Calculated properties

According to DFT (PBEsol), B4P3N in P-43m has a hole eff. mass (directional harmonic avg.) of 0.268 mₑ, a ΔE_mix vs. F-43m BN and F-43m BP of 342.7 meV per atom, a shear modulus (VRH average) of 181.6 GPa, an E_VRH of 413.1 GPa and a maximum phonon frequency at Γ (simulation cell) of 873.7 cm-1.
According to DFT (PBEsol), a Ti-for-Hf substitution (TiHf) in Hf1 N4 Zr3 in Cmmm (site fraction 1/4) has a density of states within about 0.4 eV of the Fermi energy of 0.328 states/eV per atom.
At the r2SCAN+D3(BJ) level, a neutral missing O atom (VO) in C2 Cd1 O6 Zn1 in R-3 (40-atom cell, μ_i = μ_i(pure element)) shows a defect formation energy of 4.6 eV.
At the r2SCAN+rVV10 level, a sheet of WTeSe in Pm (2 layers) (remark: doubtful) shows a density of states within about 0.2 eV of the Fermi energy of 0.103 states/eV per atom.
At the r2SCAN meta-GGA level, a neutral Al-on-In antisite (AlIn) in Al1 In1 N2 in I-42d (32-atom cell, μ_i = μ_i(pure element)) shows a defect formation energy of -2.5 eV.
According to PBEsol+D3, indium(III) telluride in R-3m has a density of states within about 0.2 eV of the Fermi energy of 0.273 states/eV per atom.
At the r2SCAN+D3(BJ)-ATM level, the (11-20) surface of KCaCO3F in P-6m2 (10.3 Å film) shows an IP of 6.0 eV.
At the BLYP level, Ti6CN5 in C2/m shows a density of states within about 0.4 eV of the Fermi energy of 0.393 states/eV per atom.
According to LAK, Cd substituting for Al (site 1 of 4) in GaAl4P5 in Cm (1 in 12) has a calculated largest spacing between adjacent energy levels near the Fermi level of 2.079 eV and a calculated ε(lowest unoccupied) − ε(highest occupied) of 0.000 eV.
At the rev-vdW-DF2 level, a (11-20)-oriented surface of NiAs-type vanadium phosphide in P6₃/mmc (12.4 Å thick film) shows a density of states within about 0.2 eV of the Fermi energy of 0.785 states/eV per atom.
According to DFT (PBEsol), a (0001)-oriented surface of hcp cadmium (15.9 Å thick film) (remark: doubtful: the k-mesh, or the interpolation on it, may be too coarse) has a work function Φ of 4.0 eV. In the lab, Cd (hexagonal close-packed, P63/mmc) shows a work function of 4.07 eV (photoelectric).
At the DFT (PBEsol) level, a (001)-oriented surface of open-framework silicon (Si24) in Cmcm (6.4 Å layer with hydrogen surface passivation) shows an IP of 4.5 eV.
According to HSE06@PBE, the (010) surface of HfZrO4 in P21/m (5.4 Å film) has a calculated direct gap E_g,dir of 5.569 eV.
According to LAK, a Pb-for-Sb substitution (PbSb) in half-Heusler MnPtSb (site fraction 1/8) has a density of states within about 0.4 eV of the Fermi energy of 0.329 states/eV per atom, a spin polarization ratio near the Fermi energy of 33.99 %, a total magnetic moment per cell of 32.83 μ_B and a maximum spin magnetic moment on a single atom of 4.202 μ_B.
At the MACE-MPA-0+D3(BJ) (machine-learned potential) level, a (111)-oriented surface of antifluorite lithium sulfide in Fm-3m (6.6 Å thick film) shows an E_surf of 0.6 J m⁻².
At the DFT (PBEsol) level, a neutral missing Ti atom (VTi) in tetragonal lead titanate (30-atom simulation cell) shows an average outward relaxation of the first-neighbor shell around the defect of 0.211 Å and a greatest distance moved by any host atom of 1.091 Å.
According to DFT (PBEsol), Br1 Cd2 Cs2 I5 in I4/mmm has an average volume per atom of 40 Å3/atom.
According to DFT (PBE), delta1-molybdenum mononitride has an a of 2.870 Å, a c-axis length of 2.848 Å, a crystallographic density D_x of 8.985 g cm⁻³, a mean NN distance of 2.185 Å and a minimum distance between any two atoms of 2.185 Å. Measurements on it find a = 2.86, c = 2.804 Å (WC type). Measurements on MoN (phase not stated) find a density of 9180 kg/m³.
According to PBE+D3(BJ), a free-standing 2D crystal of platinum disulfide in P-3m1 (3L) has a mean NN distance of 2.393 Å, a separation of the outermost nuclei along the surface normal of 11.92 Å and a mean interlayer distance of 4.729 Å.
At the PET-OMat-S (machine-learned potential) level, Ba1 Bi1 Hf1 Sb1 in R3m shows an E_form of -0.6 eV per atom.
At the HSE06@PBE level, a (010) film of KO3Cl (about 8 Å thick) shows a calculated direct gap E_g,dir of 6.824 eV.
At the rev-vdW-DF2 level, a (010)-oriented surface of Ga1 In3 Te4 in P-1 (20.9 Å thick film) shows a calculated band gap of 0.0 eV.
At the DFT (PBEsol) level, a (10-10)-oriented surface of tantalum nitride in P6₃/mmc (7.7 Å thick film) shows a density of states within about 0.2 eV of the Fermi energy of 0.407 states/eV per atom.
According to DFT (PBE), a (11-20)-oriented surface of Al2 As3 Ga3 P2 in R3m (6.0 Å thick film) has a mean NN distance of 2.415 Å, a separation of the film's two opposite outermost atomic planes of 4.590 Å and a minimum distance between any two atoms of 2.330 Å.
According to DFT-LDA, a neutral missing B atom (VB) in B1 Nb1 O4 in I4₁/amd (36-atom simulation cell) (remark: doubtful: the moment doesn't fit the electron count, so bands are partly filled on this k-mesh) has a total magnetic moment per cell of 2.844 μ_B and a maximum spin magnetic moment on a single atom of 0.481 μ_B.
At the DFT (PBE) level, Cu2 Ga1 In1 O4 in P-3m1 (remark: doubtful) shows a static dielectric constant of 10.
According to HSE06 hybrid DFT, a (101)-oriented surface of zirconia in P4₂/nmc (14.7 Å thick film) has an E_vac − E_CBM of 2.5 eV. Experimentally, ZrO2 (phase not stated) has an electron affinity of 2.4 eV.
According to SCAN, a sheet of Ta2MoWS8 has a density of states within about 0.4 eV of the Fermi energy of 0.387 states/eV per atom.
At the HSE06 hybrid DFT level, a neutral Hf interstitial in HfTiZr2O8 in I-42m (24-atom cell) shows a calculated largest spacing between adjacent energy levels near the Fermi level of 3.250 eV and a calculated ε(lowest unoccupied) − ε(highest occupied) of 0.423 eV.
At the PBE+D3(BJ) level, a free-standing 2D crystal of 3R-MoSSe (2L) shows an energy of cleavage of 0.6 J m⁻².
According to DFT (PBEsol), a neutral missing Sr atom (VSr) in As1 Ca1 I1 Sr1 in Pmm2 (32-atom simulation cell) has a calculated largest spacing between adjacent energy levels near the Fermi level of 0.691 eV and a calculated ε(lowest unoccupied) − ε(highest occupied) of 0.691 eV.
At the DFT (PBE) level, a Mo-for-Hf substitution (MoHf) in zinc-blende hafnium nitride (site fraction 1/16) shows an a of 4.895 Å, a doped-site bond distance d_avg, averaged over the 4 nearest neighbours of 2.169 Å and a ΔV_atom/V_atom of -0.779 %.